First-principles data

Formula  Symmetry  Case  Method  Remark  Result
CuTh2  I4/mcm, #140  -  LDA  -  average DOS within approximately ±0.4 eV of the Fermi level 1.187 states/eV per atom
In3NPAs  P3m1  O substituting for N, 11.1% O  r²SCAN  -  average DOS within approximately ±0.4 eV of the Fermi level 0.075 states/eV per atom
Al2Co  P-3m1  -  r²SCAN  -  average DOS within approximately ±0.4 eV of the Fermi level 0.482 states/eV per atom; spin polarization near the Fermi level -24.10 %; maximum site-projected spin moment 0.966 μ_B
Nb  Im-3m, #229  -  vdW-DF-cx  -  average DOS within approximately ±0.4 eV of the Fermi level 1.353 states/eV per atom
LaIrIn5  P4/mmm  neutral Ir-on-In antisite (12-fold site), 28-atom cell  GGA-PBE  -  average DOS within approximately ±0.4 eV of the Fermi level 0.425 states/eV per atom
Al2ZrHf5N2  Cm, #8  neutral antisite Zr on the Hf sublattice (site 3 of 5), supercell of 30 atoms  GGA-PBEsol  -  average DOS within approximately ±0.4 eV of the Fermi level 0.509 states/eV per atom
Ti4Si3Ge  P2/m, #10  Al-on-Si substitution (site 2 of 3), 16.7% Al-doped, at a (001) biaxial strain of -1% (ordered structure's axes)  GGA-PBE  -  average DOS within approximately ±0.4 eV of the Fermi level 0.643 states/eV per atom
MoTaTe4  P-6m2, #187  neutral Te monovacancy (next to 3 Ta), supercell of 24 atoms  rev-vdW-DF2  doubtful  average DOS within approximately ±0.4 eV of the Fermi level 0.381 states/eV per atom
NiCoIrSi6  Imm2, #44  neutral native Co interstitial, supercell of 36 atoms  revPBE  -  average DOS within approximately ±0.4 eV of the Fermi level 0.245 states/eV per atom
Ti4CN3  Cmmm, #65  neutral N monovacancy (site 2 of 2), supercell of 32 atoms  r²SCAN  -  average DOS within approximately ±0.4 eV of the Fermi level 0.351 states/eV per atom
WSiC2  P3m1, #156  -  GGA-PBE  -  average DOS within approximately ±0.4 eV of the Fermi level 0.342 states/eV per atom
V3Ta3AsP5  Cm, #8  -  GGA-PBE  -  average DOS within approximately ±0.4 eV of the Fermi level 0.328 states/eV per atom
FeHf6Sb2  P-62m, #189  -  GGA-PBE  -  average DOS within approximately ±0.4 eV of the Fermi level 0.809 states/eV per atom
Nb2WMoS8  Pmm2  Bi substituting for Nb (site 1 of 2), 25% Bi  rev-vdW-DF2  -  average DOS within approximately ±0.4 eV of the Fermi level 0.430 states/eV per atom
Ge3Sn  P3m1  neutral Sn vacancy (site 2 of 2), 32-atom cell  RPBE  -  average DOS within approximately ±0.4 eV of the Fermi level 0.239 states/eV per atom
Zr7HfN8  C2/m, #12  -  r²SCAN  -  average DOS within approximately ±0.4 eV of the Fermi level 0.302 states/eV per atom
SnTiS2Te2  P3m1, #156  -  r²SCAN+D3(BJ)  doubtful  average DOS within approximately ±0.4 eV of the Fermi level 0.343 states/eV per atom
MoNb3N4  Pmm2, #25  Sb-on-Nb substitution (site 3 of 3), with 16.7% antimony  r²SCAN  -  average DOS within approximately ±0.4 eV of the Fermi level 0.321 states/eV per atom
Hf3ZrN4  Cm  -  GGA-PBE  -  average DOS within approximately ±0.4 eV of the Fermi level 0.251 states/eV per atom
VWS4  P-6m2, #187  neutral S monovacancy (next to 3 W), supercell of 24 atoms  r²SCAN+D3(BJ)  -  average DOS within approximately ±0.4 eV of the Fermi level 0.212 states/eV per atom; spin polarization near the Fermi level -47.60 %; total magnetization of the cell 3.832 μ_B; maximum site-projected spin moment 1.001 μ_B
TiHfSe2Te2  P3m1, #156  Ga-on-Ti substitution, substituted fraction x = 1/4  LAK  -  average DOS within approximately ±0.4 eV of the Fermi level 0.205 states/eV per atom
TiTaN2  P-6, #174  Bi-on-Ta substitution (3-fold site), with 11.1% bismuth  GGA-PBE  -  average DOS within approximately ±0.4 eV of the Fermi level 0.346 states/eV per atom
SnSi3CGe3  Pm, #6  -  LDA  -  average DOS within approximately ±0.4 eV of the Fermi level 0.158 states/eV per atom; Voigt–Reuss–Hill shear modulus 48.02 GPa; E_Hill 121.6 GPa; Poisson's ratio (Voigt–Reuss–Hill average) 0.266; empirically estimated Vickers hardness 7.252 GPa
TiH  Fm-3m  neutral H vacancy, 54-atom cell  rev-vdW-DF2  -  average DOS within approximately ±0.4 eV of the Fermi level 0.870 states/eV per atom
marcasite-type NiSb2  -  neutral Sb monovacancy, supercell of 24 atoms  GGA-PBE  -  average DOS within approximately ±0.4 eV of the Fermi level 0.499 states/eV per atom
Ta3Nb5N8  Pm  -  GGA-PBEsol  -  average DOS within approximately ±0.4 eV of the Fermi level 0.190 states/eV per atom
AgW3  Fm-3m  -  vdW-DF-cx  -  average DOS within approximately ±0.4 eV of the Fermi level 1.002 states/eV per atom; maximum zone-centre phonon frequency ω_max of the modelled cell 174.9 cm⁻¹
Co2Fe3Mn3  P-4m2, #115  Ag-on-Mn substitution (next to 4 Fe and 4 Mn), substituted fraction x = 1/12  GGA-PBEsol  doubtful  average DOS within approximately ±0.4 eV of the Fermi level 1.043 states/eV per atom; spin polarization near the Fermi level 9.14 %; total magnetization of the cell 57.99 μ_B; maximum site-projected spin moment 2.534 μ_B
PdNiGe  Pmn21  -  GGA-PBE  -  average DOS within approximately ±0.4 eV of the Fermi level 0.391 states/eV per atom
MnFePdSi  F-43m  Pt substituting for Pd, 12.5% Pt  GGA-PBEsol  -  average DOS within approximately ±0.4 eV of the Fermi level 0.484 states/eV per atom; spin polarization near the Fermi level 42.57 %; total magnetization of the cell 39.59 μ_B; maximum site-projected spin moment 3.126 μ_B
Ti2ZrN3  I4/mmm, #139  neutral N monovacancy (next to 5 Ti and 1 Zr), supercell of 30 atoms  GGA-PBE  -  average DOS within approximately ±0.4 eV of the Fermi level 0.442 states/eV per atom
V2S3Te  P3m1  -  LDA  -  average DOS within approximately ±0.4 eV of the Fermi level 0.732 states/eV per atom; spin polarization near the Fermi level -12.93 %; maximum site-projected spin moment 0.863 μ_B